With transition-state theory on HSE06-D3(BJ)//r²SCAN+rVV10, we obtain for the reaction O-H* + O-Al(OH)2* → (O)2Al(OH)* + H2O (condensation; following O-H* + AlMe3 → O-AlMe2* + CH4 and then O-AlMe2* + H2O → O-AlMe(OH)* + CH4 and then O-AlMe(OH)* + H2O → O-Al(OH)2* + CH4; the grafted Al is bonded to one O and one OH of the surface) on amorphous SiO2 surface with 4.1 OH groups per square nanometer (A_cell = 1.45 nm²) (remark: not checked against measurements; one patch of a glass that a learned potential made; the products lie above the transition state) a log10 of the barrier-crossing rate constant (k in s⁻¹) at 100 °C of 5.3, a log10 of the barrier-crossing rate constant (k in s⁻¹) at 200 °C of 6.8, a log10 of the barrier-crossing rate constant (k in s⁻¹) at 300 °C of 7.8 and a log10 of the barrier-crossing rate constant (k in s⁻¹) at 400 °C of 8.5.